{"compound": "w-Zn0.67Mg0.33O:Be with Be at 16.7% of cation sites", "system": "unstressed, disorder represented by a single Zn24Mg16Be8O48 quasirandom cell", "method": "r²SCAN+rVV10", "CN_eff(Zn)": 4.0, "mean bond length at Zn sites [Å]": 1.966, "CN_eff(Mg)": 4.0, "mean bond length at Mg sites [Å]": 1.951, "CN_eff(Be)": 3.9, "mean bond length at Be sites [Å]": 1.700}
{"compound": "amorphous SiBCN with 8% H (modelled as Si28B24N54C8H10)", "system": "reaction Si-N + HF → Si-F + H-N of one molecule with one Si-N bond, at one 1.86 Å bond picked for a low transition state, with the attacked Si bonded to 3 N and 1 C, and the leaving N to 3 Si at angles of 107° and 119° to the bond, at the transition state", "method": "r²SCAN+rVV10", "remark": "the glass is a bond-switching model; the attacked bond doesn't fully break", "ν_imag (rest of the glass frozen) [1/cm]": 176, "leaving-group distance d(Si–N_lg) at the attacked Si [Å]": 1.95, "Si–F_mol distance at the attacked Si [Å]": 2.70, "distance between the F of the molecule and the transferred H [Å]": 1.25, "separation between the departing nitrogen and the hydrogen being transferred [Å]": 1.20}
{"compound": "TiAl", "space_group": "P4/mmm", "system": "slip by 1/6[11-2] on (111), ε_zz = −3% (z ∥ plane normal), enthalpy at the corresponding fixed σ_zz", "method": "RPBE on r²SCAN geometries", "remark": "not checked against measurements", "unstable SFE with out-of-plane relaxation only [mJ/m²]": 384, "generalized stacking fault energy (GSFE) at the end of the slip path, relaxed only normal to the fault plane [mJ/m²]": 168}
{"compound": "N on O's site in amorphous In-Ga-Zn oxide (In:Ga:Zn = 5:1:3)", "system": "at an O site originally bonded to Ga at 1.92 Å, Zn at 2.14 Å, In at 2.26 Å, In at 2.28 Å", "method": "HSE06", "remark": "a learned potential made the glass; not checked against measurements, and a related check on crystals missed; one site in one model", "(+1/-1) defect level above the top of the valence band [eV]": 1.49}
{"compound": "SiH2I2/Cu(111) adsorption system", "method": "detailed balance with unit sticking on rev-vdW-DF2", "remark": "this method missed its lab check on binding energies; an adsorbate has partly split; some starts fell apart, so it may be short-lived", "desorption rate constant at 200 °C, log10(k/s⁻¹)": -5.4, "desorption rate constant at 300 °C, log10(k/s⁻¹)": -1.7, "desorption rate constant at 400 °C, log10(k/s⁻¹)": 0.9}
{"compound": "GaN with 33.3% cation-site Y doping in the layered-hexagonal (h-BN-type) phase, layers held planar", "system": "in-plane cell vectors of the wurtzite phase's (0001) plane scaled by -3% biaxial strain, one special quasi-random Ga32Y16N48 cell", "method": "HSE06 on r²SCAN+rVV10 geometries", "remark": "this method missed its lab check", "computed bandgap (counting any defect levels) [eV]": 2.32}
{"compound": "perovskite compound CaHfO3", "system": "epitaxial (001) film, -1% in-plane biaxial strain, P21/m symmetry", "method": "PBEsol", "remark": "not checked against measurements", "elastic strain energy relative to the stress-free state [meV per formula unit]": 13.3, "mean biaxial stress (negative if compressive) [GPa]": -3.5}
{"compound": "Q³ α-cristobalite SiO2(101) surface (4.9 SiOH nm⁻²)", "system": "band of the rock of CH3 bonded to N (the 3rd highest in wavenumber of 3 such; 2 modes per cell) at the reacting site after the step O-Hf(C5H5)(NMe2)2* → O-HfH(C5H5)(NMe2)* + MeN=CH2 (earlier: HfCp(NMe2)3 binds at O-H and loses NMe2 as HNMe2), in-plane cell area of 1.6 nm²", "method": "rev-vdW-DF2", "remark": "such values missed their lab check in r2SCAN+rVV10; the product may have lower forms", "harmonic band position averaged over modes with intensities as weights [1/cm]": 1046}
{"compound": "gas-phase dissociative ionization e⁻ + SnCl2(NHMe2) → SnCl2⁺ + HNMe2 + 2 e⁻", "method": "ωB97M-V//ωB97X-D3(BJ)", "remark": "not checked against measurements", "0 K thermochemical limit for the reaction [eV]": 11.10}
{"compound": "perovskite SrTiO3 with 6 Ca for Sr in 8 formula units", "system": "one quasi-random cell, stress-free, space group P42mc, pseudocubic axes a ≤ b ≤ c, single domain at 0 K and fixed strain", "method": "PBEsol", "remark": "the same calculation in r2SCAN+rVV10 missed its lab check; the perovskite cell's tilts and polarity may come from its cation order; the cell is polar, so this may be a frozen ferroelectric's response; omits the quantum motion that keeps real SrTiO3 non-polar", "ΔD/(ε_0 ΔE) along b between E = ±1 MV/cm": 149, "ΔP_b from 0 to 1 MV/cm (E ∥ b) [μC/cm2]": 13.07, "energy storage density at 1 MV/cm along b [J/cm³]": 5.84}
{"compound": "the gas-phase oxidative addition Ir(MeCp) + CH4 → IrH(MeCp)(CH3)", "method": "r²SCAN-D4 on a saddle from the learned potential OrbMol-v2", "remark": "not checked against measurements; DFT didn't confirm this saddle; strong spin-orbit coupling is left out", "transition-state electronic energy relative to the separated reactants (triplet path, step 1 of 2) [kJ/mol]": 10.3}
{"compound": "unsupported (110) slab of rutile TiO2 (space group P42/mnm) containing 2 cation layers", "system": "clean slab", "method": "HSE06 on r²SCAN+rVV10 geometries", "remark": "not checked against measurements; the k-mesh can miss a band edge", "electron affinity from the bulk CBM, averaged over both surfaces [eV]": 4.45}
{"compound": "a-Si:H with C_H = 10 at.% (simulation cell: H12Si108)", "system": "reaction Si-Si + H2O → Si-OH + H-Si of one molecule with one Si-Si bond, for a typical Si–Si bond of 2.34 Å, with 4 Si neighbors on the attacked atom and 4 on the leaving atom, whose other bonds make angles of 106°, 106° and 109° with this bond", "method": "PBE0-D3(BJ) on r²SCAN+rVV10 geometries", "remark": "not checked against measurements; a learned potential made the glass; some cells of the glass have a lower form", "energy of the unreacted molecule adjacent to the bond vs. the isolated molecule and guest-free glass [eV]": 0.97}
{"compound": "He + Hg system (two neutral atoms in free space)", "system": "lowest electronic state found, head-on collision, vs. center-of-mass energy", "method": "scalar-relativistic PBE0", "remark": "not checked against measurements", "classical turning point at 1000 eV [Å]": 0.3083, "classical turning point at 3000 eV [Å]": 0.1874}
{"compound": "HCl on bare tetragonal rutile GeO2(110)", "system": "coverage 0.93 per nm², reacted: split into Cl (on Ge) and H (on O), 1 Cl-H bond opened", "method": "RPBE-D3//r²SCAN+rVV10", "remark": "not checked against measurements; depends on the slab's thickness", "ΔE_ads, reactive, from the gas phase (exothermic < 0) [eV]": -1.48}
{"compound": "second transition state in the aqueous cleavage of the Si-O bond of SiF3-OSi(OH)3 (a cluster model of SiO2) by water (helped by H2PO4⁻)", "system": "3 further explicit waters, etchant at 1 mol/L, associative path; at this point: H transfer", "method": "ωB97M-V/SMD//B3LYP-D4", "Wiberg bond order (WBO) of the silicon–oxygen bond to the leaving group": 0.69, "partial charge on the central Si from IAO population analysis [e]": 2.03, "IAO charge on the leaving O [e]": -1.03}
{"compound": "the gas-phase reaction MoO2Cl2 → MoO2Cl + Cl", "method": "CCSD(T)//PBE0-D3(BJ)", "reaction enthalpy for bond cleavage at 298 K [kJ/mol]": 402.4}
{"compound": "CHOH(ads) → COH(ads) + H(ads) on Si-terminated PtSi(011) (axes b < a < c)", "method": "optB88-vdW//rev-vdW-DF2", "remark": "the same calculation in rev-vdW-DF2 missed its lab check", "energy barrier for the surface reaction from the adsorbed initial state [eV]": 1.56}
{"compound": "amorphous mixed oxide of indium, gallium and zinc in the atomic proportions 3:1:1", "system": "O atom (bonded to 2 In, 1 Ga and 1 Zn at 1.91 to 2.32 Å), no defects, quench #1", "method": "r²SCAN with semicore states", "remark": "such values missed their lab check; a learned potential made the glass", "C_Q (e²qQ/h) of ¹⁷O [MHz]": 2.68}
{"compound": "amorphous mixed oxide of indium, gallium and zinc in the atomic proportions 3:1:2", "system": "In atom (bonded to 5 O; to 6 O without the defect; 3.42 Å from the defect) at an O vacancy holding two H (charge 0; as two H on metals; the missing O was bonded to 1 In, 1 Ga and 2 Zn; nearest metals Zn at 1.9 Å, Ga at 1.9 Å, Zn at 2.2 Å, In at 2.8 Å and Ga at 3.4 Å)", "method": "r²SCAN", "remark": "such values missed their lab check, which had only other elements; a learned potential made the glass", "C_Q (e²qQ/h) of ¹¹⁵In [MHz]": 218, "asymmetry parameter of the nuclear quadrupole interaction": 0.56}
{"compound": "gas-phase oxidative addition MoCp(CO)(NO) + NH3 → MoH(NH2)Cp(CO)(NO)", "method": "transition-state theory with Eckart tunneling on ωB97M-V//ωB97X-D3(BJ) (ωB97X-V for some structures)", "remark": "this method missed its lab check on rates; may be far slower at low pressure; the pair may be trapped as a complex", "base-10 logarithm of the high-pressure-limit probability of reaction per collision at 100 °C": -6.7, "base-10 logarithm of the high-pressure-limit probability of reaction per collision at 200 °C": -6.3, "base-10 logarithm of the high-pressure-limit probability of reaction per collision at 300 °C": -6.0, "base-10 logarithm of the high-pressure-limit probability of reaction per collision at 400 °C": -5.7}
{"compound": "clean Rh(111) surface", "system": "N atom (in C6H18N3Si; bonded to 2 C and Si) of reacted SiH(NMe2)3 (split into C6H18N3Si (on Rh) and H (on Rh)), 1.01 nm⁻² coverage", "method": "r²SCAN ΔSCF on r²SCAN+rVV10 geometries", "remark": "not checked against measurements; other products may be lower", "initial-state part of the N 1s shift (relative to N bonded to 2 C and Si in gaseous SiH(NMe2)3, after adding the adsorbate-free surface's work function) [eV]": 1.56}
{"compound": "HfC", "space_group": "Fm-3m", "system": "interstitial copper atom", "method": "optB86b-vdW on r²SCAN geometries", "remark": "not checked against measurements", "heat of solution of Cu from bulk copper [eV]": 5.58}
{"compound": "V_O defect in the interface region of a-HfO2 on a-In3GaZn2O8", "system": "2.0 Å into the amorphous HfO2 from interface 1, total charge +1, reaction: H in the O vacancy → the vacancy + H on a nearby anion", "method": "r²SCAN", "remark": "one path at one site in one model; may include a change elsewhere in the stack; not checked against measurements", "forward barrier height [eV]": 1.87}